Simulation summary

formula, symmetry, system, functional, result
AgBiSTe(100) surface, "P4/nmm, tetragonal", slab thickness = 9.4 Å, GGA-PBEsol, surface energy per unit area 0.21 J/m2
Au5Ga2Ge2, "C2/m, monoclinic", -, r²SCAN, electronic density of states near the Fermi level (within about 0.2 eV) 0.360 states/eV per atom
Y4Zn3Sn(10-10) surface, "R-3m, rhombohedral", slab thickness = 4.4 Å, GGA-PBEsol, vacuum work function 3.30 eV
TiTaGe(001) surface, "I4/mmm, tetragonal", slab thickness = 21.2 Å, HSE, electronic density of states near the Fermi level (within about 0.2 eV) 0.422 states/eV per atom
Ni6TiSi2Ge2, "Amm2, orthorhombic", -, GGA-PBEsol, electronic density of states near the Fermi level (within about 0.4 eV) 0.570 states/eV per atom; mixing energy relative to Ni6TiGe4 and Ni6TiSi4 in the P-6m2 structure -12.02 meV/atom
MgYCu, C2/m, -, GGA-PBEsol, electronic density of states near the Fermi level (within about 0.4 eV) 0.735 states/eV per atom
Ni2Zn2Ge, "P-3m1, trigonal", -, GGA-PBEsol, bulk modulus K 141 GPa
AgCu4Al2(100) surface, "I4/mmm, tetragonal", slab thickness = 4.5 Å, HISS, theoretical E_gap 0.00 eV